{"formula": "Zr6PtSb2", "sg": "P-62m", "case": "+3.6% biaxial strain in the (11-20) plane", "xc": "PBEsol", "density of states within about 0.2 eV of the Fermi level [states/eV per atom]": 0.794, "energy relative to the unstrained cell [meV/atom]": 32.83, "mean in-plane stress, positive in tension [GPa]": 6.450}
{"formula": "YPdZnSi2", "sg": "I-4m2", "xc": "r2SCAN+SOC", "density of states within about 0.2 eV of the Fermi level [states/eV per atom]": 0.194}
{"formula": "Ti3MoIr2", "sg": "Cmmm", "case": "+0.5% biaxial strain in the (001) plane", "xc": "PBEsol", "density of states within about 0.2 eV of the Fermi level [states/eV per atom]": 0.420, "energy relative to the unstrained cell [meV/atom]": 0.688, "mean in-plane stress, positive in tension [GPa]": 1.732}
{"formula": "tetragonal TiVSi", "sg": "P4/nmm", "xc": "LDA", "density of states within about 0.2 eV of the Fermi level [states/eV per atom]": 0.504}
{"formula": "tetragonal ZnYSn2", "sg": "P4/mmm", "xc": "PBEsol", "density of states within about 0.2 eV of the Fermi level [states/eV per atom]": 0.467, "mean Fermi velocity [10⁵ m/s]": 6.768, "shear modulus (Hill average) [GPa]": 26.89, "Young's modulus (Hill average) [GPa]": 71.32, "elastic constant C11 [GPa]": 93.78, "elastic constant C12 [GPa]": 58.64}
{"formula": "Y4AgCd", "sg": "P4/mmm", "case": "on the lattice of Y4AgIn", "xc": "r²SCAN", "density of states within about 0.2 eV of the Fermi level [states/eV per atom]": 1.524, "Drude plasma energy (mean over directions) [eV]": 3.034, "Drude plasma energy (in the basal plane) [eV]": 3.388, "Drude plasma energy (along c) [eV]": 2.158, "resistivity times mean free path, ρλ (mean over directions) [10⁻¹⁶ Ω m²]": 15.18, "resistivity times mean free path, ρλ (in the basal plane) [10⁻¹⁶ Ω m²]": 12.23}
{"formula": "tetragonal Sc2PN", "sg": "P4/mmm", "case": "external pressure of 3 GPa", "xc": "optB88-vdW", "density of states within about 0.2 eV of the Fermi level [states/eV per atom]": 0.075}
{"formula": "tetragonal La2IrCuC", "sg": "P4/mmm", "xc": "HSE06", "density of states within about 0.2 eV of the Fermi level [states/eV per atom]": 0.286}